Computed values

TiMo$_3$S$_8$ in P$\bar{6}$m2, no. 187, biaxially strained by -3% in the (0001) plane by r2SCAN+D3(BJ) → lattice parameter a 3.108 angstrom, c-axis length 24.73 angstrom, ρ 4.751 g/cm^3, avg. NN distance r$_{NN}$ 2.383 angstrom, minimum first-shell distance around Mo 2.386 angstrom, distance from Mo to its farthest first-shell neighbor 2.387 angstrom